Calculated properties

## KIO3 (R3c), Cd substituting for K, 1 in 6
BEEF-vdW results
remark: doubtful: it includes the strain energy of another functional's geometry
substitutional energy: 3.73 eV

## CsKSiH6 (F-43m), In substituting for Si, 1 in 8
LDA results
remark: doubtful: it includes the strain energy of another functional's geometry
substitutional energy: 2.89 eV

## InGaAl2O6 (No. 160), Mg substituting for Ga, 1 in 4
optPBE-vdW results
remark: doubtful: it includes the strain energy of another functional's geometry
substitutional energy: -0.26 eV

## Ga3Al5P5As3 (Cm), Cd substituting for Ga (site 3 of 3), 1 in 6
LDA results
substitutional energy: 1.43 eV

## PtCoO2 (R-3m), Cl substituting for O, 1 in 14
HSE06 results
remark: doubtful: it includes the strain energy of another functional's geometry
substitutional energy: 4.38 eV

## Cs2ThCl6 (No. 225), K substituting for Cs, 1 in 8
SevenNet-l3i5+D3(BJ) (machine-learned potential) results
substitutional energy: 0.43 eV

## MgSiO3 post-perovskite, Sc substituting for Mg, 1 in 6
LDA results
remark: doubtful: it includes the strain energy of another functional's geometry
substitutional energy: 0.75 eV

## La5Ru2 (No. 2), Au substituting for Ru, 1 in 8
r2SCAN results
substitutional energy: -0.90 eV

## chalcopyrite-type ZnSnP2, Re substituting for Zn, 1 in 8
PBEsol results
substitutional energy: 1.99 eV

## HfTiS4, Ta substituting for Hf in a sheet, 1 in 6
mBEEF results
remark: doubtful: it includes the strain energy of another functional's geometry
substitutional energy: 2.12 eV

## MgZn2O3 (No. 38), Cu substituting for Zn (site 3 of 4), 1 in 8
r2SCAN results
remark: doubtful: it includes the strain energy of another functional's geometry
substitutional energy: 2.03 eV

## tetragonal KNbO3, Ca substituting for K, 1 in 8
LDA results
remark: doubtful: it includes the strain energy of another functional's geometry
substitutional energy: -2.40 eV